Calculated properties

r2SCAN+D4 predicts that Ge2SeS (space group Pmc21) has a max. principal κ_L (300 K, BTE, r2SCAN) of 9.67 W/(m·K).
r2SCAN+rVV10 predicts that IrAsS (space group Pca2₁, no. 29) (temperature: 300) has a max. principal κ_L (300 K, BTE, r2SCAN) of 40.67 W/(m·K), a Tr(κ_L)/3 of the isotopically pure material at 300 K (BTE, r2SCAN functional) of 39.25 W/(m·K), a four-phonon scattering rate of heat-carrying phonons normalized to their total rate at 300 K (Boltzmann equation, r2SCAN functional) of 2.1 %, a Λ_50 at 300 K (phonon BTE, r2SCAN) of 213.4 nm, a lattice thermal conductivity κ_a at 300 K from r2SCAN BTE calculations of 39.14 W/(m·K) and a lattice thermal conductivity along the b axis at 300 K (BTE, r2SCAN) of 36.65 W/(m·K).
r²SCAN gives AgZn2GaO4 (space group I-42m) a max. principal κ_L (300 K, BTE, r2SCAN) of 3.85 W/(m·K).
r²SCAN gives CdGa2SiP4 (space group I-42m) (temperature: 300) a max. principal κ_L (300 K, BTE, r2SCAN) of 25.20 W/(m·K), a Tr(κ_L)/3 of the isotopically pure material at 300 K (BTE, r2SCAN functional) of 24.57 W/(m·K), a four-phonon scattering rate of heat-carrying phonons normalized to their total rate at 300 K (Boltzmann equation, r2SCAN functional) of 7.8 %, a Λ_50 at 300 K (phonon BTE, r2SCAN) of 519.6 nm, a lattice thermal conductivity κ_a at 300 K from r2SCAN BTE calculations of 25.20 W/(m·K) and a lattice thermal conductivity along the b axis at 300 K (BTE, r2SCAN) of 25.20 W/(m·K).
r²SCAN predicts that magnesium mercury cadmium sulfide (Mg₄HgCd₄S₉) (space group P3m1, no. 156) (temperature: 300) has a max. principal κ_L (300 K, BTE, r2SCAN) of 6.11 W/(m·K), a Tr(κ_L)/3 of the isotopically pure material at 300 K (BTE, r2SCAN functional) of 4.64 W/(m·K), a four-phonon scattering rate of heat-carrying phonons normalized to their total rate at 300 K (Boltzmann equation, r2SCAN functional) of 18.4 %, a Λ_50 at 300 K (phonon BTE, r2SCAN) of 17.6 nm, a lattice thermal conductivity κ_a at 300 K from r2SCAN BTE calculations of 6.11 W/(m·K) and a lattice thermal conductivity along the b axis at 300 K (BTE, r2SCAN) of 6.11 W/(m·K).
r2SCAN+rVV10 predicts that Sn₃Ge₄Si (space group I4̄2m, no. 121) (temperature: 300) has a max. principal κ_L (300 K, BTE, r2SCAN) of 24.24 W/(m·K), a Tr(κ_L)/3 of the isotopically pure material at 300 K (BTE, r2SCAN functional) of 25.49 W/(m·K), a four-phonon scattering rate of heat-carrying phonons normalized to their total rate at 300 K (Boltzmann equation, r2SCAN functional) of 9.5 %, a Λ_50 at 300 K (phonon BTE, r2SCAN) of 395.8 nm, a lattice thermal conductivity κ_a at 300 K from r2SCAN BTE calculations of 24.24 W/(m·K) and a lattice thermal conductivity along the b axis at 300 K (BTE, r2SCAN) of 24.24 W/(m·K).
r²SCAN gives lithium magnesium aluminum fluoride (LiMgAlF₆) (space group P3̄1c, no. 163) (temperature: 300) a max. principal κ_L (300 K, BTE, r2SCAN) of 7.57 W/(m·K), a Tr(κ_L)/3 of the isotopically pure material at 300 K (BTE, r2SCAN functional) of 7.51 W/(m·K), a four-phonon scattering rate of heat-carrying phonons normalized to their total rate at 300 K (Boltzmann equation, r2SCAN functional) of 6.0 %, a Λ_50 at 300 K (phonon BTE, r2SCAN) of 17.9 nm, a lattice thermal conductivity κ_a at 300 K from r2SCAN BTE calculations of 7.43 W/(m·K) and a lattice thermal conductivity along the b axis at 300 K (BTE, r2SCAN) of 7.43 W/(m·K).
r2SCAN+rVV10 predicts that CoAsS (space group Pca2₁, no. 29) (temperature: 300) has a max. principal κ_L (300 K, BTE, r2SCAN) of 34.83 W/(m·K), a Tr(κ_L)/3 of the isotopically pure material at 300 K (BTE, r2SCAN functional) of 32.07 W/(m·K), a four-phonon scattering rate of heat-carrying phonons normalized to their total rate at 300 K (Boltzmann equation, r2SCAN functional) of 3.2 %, a Λ_50 at 300 K (phonon BTE, r2SCAN) of 84.4 nm, a lattice thermal conductivity κ_a at 300 K from r2SCAN BTE calculations of 31.44 W/(m·K) and a lattice thermal conductivity along the b axis at 300 K (BTE, r2SCAN) of 29.33 W/(m·K).
r²SCAN gives scandium aluminum titanium oxide (ScAlTiO₅) (space group Pnma, no. 62) (temperature: 300) a max. principal κ_L (300 K, BTE, r2SCAN) of 9.61 W/(m·K), a Tr(κ_L)/3 of the isotopically pure material at 300 K (BTE, r2SCAN functional) of 9.09 W/(m·K), a four-phonon scattering rate of heat-carrying phonons normalized to their total rate at 300 K (Boltzmann equation, r2SCAN functional) of 8.0 %, a Λ_50 at 300 K (phonon BTE, r2SCAN) of 59.8 nm, a lattice thermal conductivity κ_a at 300 K from r2SCAN BTE calculations of 8.90 W/(m·K) and a lattice thermal conductivity along the b axis at 300 K (BTE, r2SCAN) of 9.61 W/(m·K).
r²SCAN gives cubic YOF (space group F-43m) (temperature: 300) a max. principal κ_L (300 K, BTE, r2SCAN) of 13.76 W/(m·K), a Tr(κ_L)/3 of the isotopically pure material at 300 K (BTE, r2SCAN functional) of 13.76 W/(m·K), a four-phonon scattering rate of heat-carrying phonons normalized to their total rate at 300 K (Boltzmann equation, r2SCAN functional) of 5.0 %, a Λ_50 at 300 K (phonon BTE, r2SCAN) of 21.9 nm, a lattice thermal conductivity κ_a at 300 K from r2SCAN BTE calculations of 13.76 W/(m·K) and a lattice thermal conductivity along the b axis at 300 K (BTE, r2SCAN) of 13.76 W/(m·K).
r²SCAN gives lithium copper vanadium sulfide (Li₂CuVS₄) (space group P4̄2m, no. 111) (temperature: 300) a max. principal κ_L (300 K, BTE, r2SCAN) of 11.50 W/(m·K), a Tr(κ_L)/3 of the isotopically pure material at 300 K (BTE, r2SCAN functional) of 6.01 W/(m·K), a four-phonon scattering rate of heat-carrying phonons normalized to their total rate at 300 K (Boltzmann equation, r2SCAN functional) of 22.7 %, a Λ_50 at 300 K (phonon BTE, r2SCAN) of 47.7 nm, a lattice thermal conductivity κ_a at 300 K from r2SCAN BTE calculations of 3.20 W/(m·K) and a lattice thermal conductivity along the b axis at 300 K (BTE, r2SCAN) of 3.20 W/(m·K).
r²SCAN gives InGaTeO₆ (space group P312, no. 149) (temperature: 300) a max. principal κ_L (300 K, BTE, r2SCAN) of 15.60 W/(m·K), a Tr(κ_L)/3 of the isotopically pure material at 300 K (BTE, r2SCAN functional) of 15.15 W/(m·K), a four-phonon scattering rate of heat-carrying phonons normalized to their total rate at 300 K (Boltzmann equation, r2SCAN functional) of 3.1 %, a Λ_50 at 300 K (phonon BTE, r2SCAN) of 72.6 nm, a lattice thermal conductivity κ_a at 300 K from r2SCAN BTE calculations of 15.60 W/(m·K) and a lattice thermal conductivity along the b axis at 300 K (BTE, r2SCAN) of 15.60 W/(m·K).
r2SCAN+rVV10 predicts that WMoSe₂S₂ (space group Pm, no. 6) (temperature: 300) has a max. principal κ_L (300 K, BTE, r2SCAN) of 67.76 W/(m·K), a Tr(κ_L)/3 of the isotopically pure material at 300 K (BTE, r2SCAN functional) of 43.96 W/(m·K), a Λ_50 at 300 K (phonon BTE, r2SCAN) of 173.1 nm, a lattice thermal conductivity κ_a at 300 K from r2SCAN BTE calculations of 51.72 W/(m·K), a lattice thermal conductivity along the b axis at 300 K (BTE, r2SCAN) of 67.76 W/(m·K) and a lattice contribution to the c-axis thermal conductivity at 300 K from Boltzmann transport theory at the r2SCAN level of 6.59 W/(m·K).
r²SCAN gives HfSnO4 (space group Pmmm) a max. principal κ_L (300 K, BTE, r2SCAN) of 37.20 W/(m·K).
r²SCAN gives GaGe₂Si₄As (space group R3m, no. 160) (temperature: 300) a max. principal κ_L (300 K, BTE, r2SCAN) of 55.67 W/(m·K), a Tr(κ_L)/3 of the isotopically pure material at 300 K (BTE, r2SCAN functional) of 55.87 W/(m·K), a four-phonon scattering rate of heat-carrying phonons normalized to their total rate at 300 K (Boltzmann equation, r2SCAN functional) of 7.9 %, a Λ_50 at 300 K (phonon BTE, r2SCAN) of 153.2 nm, a lattice thermal conductivity κ_a at 300 K from r2SCAN BTE calculations of 55.67 W/(m·K) and a lattice thermal conductivity along the b axis at 300 K (BTE, r2SCAN) of 55.67 W/(m·K).
r²SCAN predicts that LiTiPtIn (space group F-43m) (temperature: 300) has a max. principal κ_L (300 K, BTE, r2SCAN) of 7.58 W/(m·K), a Tr(κ_L)/3 of the isotopically pure material at 300 K (BTE, r2SCAN functional) of 7.65 W/(m·K), a four-phonon scattering rate of heat-carrying phonons normalized to their total rate at 300 K (Boltzmann equation, r2SCAN functional) of 7.5 %, a Λ_50 at 300 K (phonon BTE, r2SCAN) of 64.8 nm, a lattice thermal conductivity κ_a at 300 K from r2SCAN BTE calculations of 7.58 W/(m·K) and a lattice thermal conductivity along the b axis at 300 K (BTE, r2SCAN) of 7.58 W/(m·K).
r²SCAN gives Lu₅AlTeO₁₂ (space group C2, no. 5) (temperature: 300) a max. principal κ_L (300 K, BTE, r2SCAN) of 10.23 W/(m·K), a Tr(κ_L)/3 of the isotopically pure material at 300 K (BTE, r2SCAN functional) of 9.12 W/(m·K), a four-phonon scattering rate of heat-carrying phonons normalized to their total rate at 300 K (Boltzmann equation, r2SCAN functional) of 3.2 %, a Λ_50 at 300 K (phonon BTE, r2SCAN) of 85.4 nm, a lattice thermal conductivity κ_a at 300 K from r2SCAN BTE calculations of 8.25 W/(m·K) and a lattice thermal conductivity along the b axis at 300 K (BTE, r2SCAN) of 10.23 W/(m·K).
r2SCAN+rVV10 gives Cs₂CdSiSe₄ (space group C2/c, no. 15) (temperature: 300) a max. principal κ_L (300 K, BTE, r2SCAN) of 0.37 W/(m·K), a Tr(κ_L)/3 of the isotopically pure material at 300 K (BTE, r2SCAN functional) of 0.33 W/(m·K), a four-phonon scattering rate of heat-carrying phonons normalized to their total rate at 300 K (Boltzmann equation, r2SCAN functional) of 15.4 %, a Λ_50 at 300 K (phonon BTE, r2SCAN) of 14.2 nm, a lattice thermal conductivity κ_a at 300 K from r2SCAN BTE calculations of 0.37 W/(m·K) and a lattice thermal conductivity along the b axis at 300 K (BTE, r2SCAN) of 0.36 W/(m·K).
r²SCAN predicts that Na₅Pr₄Ge₄O₁₆F (space group I4̄, no. 82) has a max. principal κ_L (300 K, BTE, r2SCAN) of 1.45 W/(m·K).
r2SCAN+rVV10 gives indium gallium sulfide (InGaS₂) (space group Pnma, no. 62) (temperature: 300) a max. principal κ_L (300 K, BTE, r2SCAN) of 12.54 W/(m·K), a Tr(κ_L)/3 of the isotopically pure material at 300 K (BTE, r2SCAN functional) of 6.84 W/(m·K), a four-phonon scattering rate of heat-carrying phonons normalized to their total rate at 300 K (Boltzmann equation, r2SCAN functional) of 6.0 %, a Λ_50 at 300 K (phonon BTE, r2SCAN) of 58.2 nm, a lattice thermal conductivity κ_a at 300 K from r2SCAN BTE calculations of 2.82 W/(m·K) and a lattice thermal conductivity along the b axis at 300 K (BTE, r2SCAN) of 12.54 W/(m·K).
r²SCAN predicts that indium aluminum oxide (In₃AlO₆) (space group R3̄, no. 148) has a max. principal κ_L (300 K, BTE, r2SCAN) of 13.62 W/(m·K).
r²SCAN gives BaMnO3 (space group P63cm) (temperature: 300) (remark: without scattering by spins) a max. principal κ_L (300 K, BTE, r2SCAN) of 28.14 W/(m·K), a Tr(κ_L)/3 of the isotopically pure material at 300 K (BTE, r2SCAN functional) of 11.14 W/(m·K), a lattice thermal conductivity κ_a at 300 K from r2SCAN BTE calculations of 1.98 W/(m·K), a lattice thermal conductivity along the b axis at 300 K (BTE, r2SCAN) of 1.98 W/(m·K) and a lattice contribution to the c-axis thermal conductivity at 300 K from Boltzmann transport theory at the r2SCAN level of 28.14 W/(m·K).
r²SCAN gives palladium platinum sulfide (PdPtS₂) (space group P4₂/m, no. 84) (temperature: 300) a max. principal κ_L (300 K, BTE, r2SCAN) of 23.12 W/(m·K), a Tr(κ_L)/3 of the isotopically pure material at 300 K (BTE, r2SCAN functional) of 24.78 W/(m·K), a four-phonon scattering rate of heat-carrying phonons normalized to their total rate at 300 K (Boltzmann equation, r2SCAN functional) of 13.0 %, a Λ_50 at 300 K (phonon BTE, r2SCAN) of 163.3 nm, a lattice thermal conductivity κ_a at 300 K from r2SCAN BTE calculations of 22.46 W/(m·K) and a lattice thermal conductivity along the b axis at 300 K (BTE, r2SCAN) of 22.46 W/(m·K).
r2SCAN+rVV10 gives orthorhombic ZnSnN₂ (space group Pna2₁, no. 33) (temperature: 300) a max. principal κ_L (300 K, BTE, r2SCAN) of 49.39 W/(m·K), a Tr(κ_L)/3 of the isotopically pure material at 300 K (BTE, r2SCAN functional) of 56.73 W/(m·K), a four-phonon scattering rate of heat-carrying phonons normalized to their total rate at 300 K (Boltzmann equation, r2SCAN functional) of 5.6 %, a Λ_50 at 300 K (phonon BTE, r2SCAN) of 274.1 nm, a lattice thermal conductivity κ_a at 300 K from r2SCAN BTE calculations of 47.18 W/(m·K) and a lattice thermal conductivity along the b axis at 300 K (BTE, r2SCAN) of 47.76 W/(m·K).
r²SCAN gives lanthanum silver indium selenide (La₃AgIn₂Se₈) (space group Cmc2₁, no. 36) a max. principal κ_L (300 K, BTE, r2SCAN) of 0.93 W/(m·K).
r²SCAN gives barium zirconium oxide (Ba₂Zr₇O₁₆) (space group R3̄, no. 148) a max. principal κ_L (300 K, BTE, r2SCAN) of 5.93 W/(m·K).
r²SCAN gives In2SiTe (space group I-42d) (temperature: 300) a max. principal κ_L (300 K, BTE, r2SCAN) of 6.59 W/(m·K), a Tr(κ_L)/3 of the isotopically pure material at 300 K (BTE, r2SCAN functional) of 6.36 W/(m·K), a four-phonon scattering rate of heat-carrying phonons normalized to their total rate at 300 K (Boltzmann equation, r2SCAN functional) of 17.0 %, a Λ_50 at 300 K (phonon BTE, r2SCAN) of 115.7 nm, a lattice thermal conductivity κ_a at 300 K from r2SCAN BTE calculations of 6.59 W/(m·K) and a lattice thermal conductivity along the b axis at 300 K (BTE, r2SCAN) of 6.59 W/(m·K).
r2SCAN+rVV10 predicts that niobium ruthenium sulfide (Nb₂RuS₆) (space group Cm, no. 8) (temperature: 300) has a max. principal κ_L (300 K, BTE, r2SCAN) of 52.20 W/(m·K), a Tr(κ_L)/3 of the isotopically pure material at 300 K (BTE, r2SCAN functional) of 35.95 W/(m·K), a four-phonon scattering rate of heat-carrying phonons normalized to their total rate at 300 K (Boltzmann equation, r2SCAN functional) of 2.4 %, a Λ_50 at 300 K (phonon BTE, r2SCAN) of 122.4 nm, a lattice thermal conductivity κ_a at 300 K from r2SCAN BTE calculations of 52.20 W/(m·K) and a lattice thermal conductivity along the b axis at 300 K (BTE, r2SCAN) of 48.66 W/(m·K).
r²SCAN gives zinc-blende BeO (temperature: 300, grain: 2) a max. principal κ_L (300 K, BTE, r2SCAN) of 459.05 W/(m·K), a Tr(κ_L)/3 of the isotopically pure material at 300 K (BTE, r2SCAN functional) of 469.03 W/(m·K), a four-phonon scattering rate of heat-carrying phonons normalized to their total rate at 300 K (Boltzmann equation, r2SCAN functional) of 5.1 %, a Λ_50 at 300 K (phonon BTE, r2SCAN) of 113.5 nm, a lattice thermal conductivity κ_a at 300 K from r2SCAN BTE calculations of 459.05 W/(m·K) and a lattice thermal conductivity along the b axis at 300 K (BTE, r2SCAN) of 459.05 W/(m·K). In experiments on BeO (bromellite, P63mc), the thermal conductivity is 370 W/(m K) (in the basal plane).
r²SCAN gives Al₄Si₃O₁₂ (space group Pnma, no. 62) a max. principal κ_L (300 K, BTE, r2SCAN) of 7.18 W/(m·K).
r2SCAN+rVV10 predicts that barium strontium gold arsenide (BaSrAuAs) (space group F4̄3m, no. 216) (temperature: 300) has a max. principal κ_L (300 K, BTE, r2SCAN) of 0.97 W/(m·K), a Tr(κ_L)/3 of the isotopically pure material at 300 K (BTE, r2SCAN functional) of 0.97 W/(m·K), a four-phonon scattering rate of heat-carrying phonons normalized to their total rate at 300 K (Boltzmann equation, r2SCAN functional) of 12.3 %, a Λ_50 at 300 K (phonon BTE, r2SCAN) of 3.9 nm, a lattice thermal conductivity κ_a at 300 K from r2SCAN BTE calculations of 0.97 W/(m·K) and a lattice thermal conductivity along the b axis at 300 K (BTE, r2SCAN) of 0.97 W/(m·K).
r2SCAN+rVV10 predicts that MgTe9 (space group C2) (temperature: 300) has a max. principal κ_L (300 K, BTE, r2SCAN) of 0.90 W/(m·K), a Tr(κ_L)/3 of the isotopically pure material at 300 K (BTE, r2SCAN functional) of 0.77 W/(m·K), a four-phonon scattering rate of heat-carrying phonons normalized to their total rate at 300 K (Boltzmann equation, r2SCAN functional) of 7.3 %, a Λ_50 at 300 K (phonon BTE, r2SCAN) of 14.3 nm, a lattice thermal conductivity κ_a at 300 K from r2SCAN BTE calculations of 0.88 W/(m·K) and a lattice thermal conductivity along the b axis at 300 K (BTE, r2SCAN) of 0.75 W/(m·K).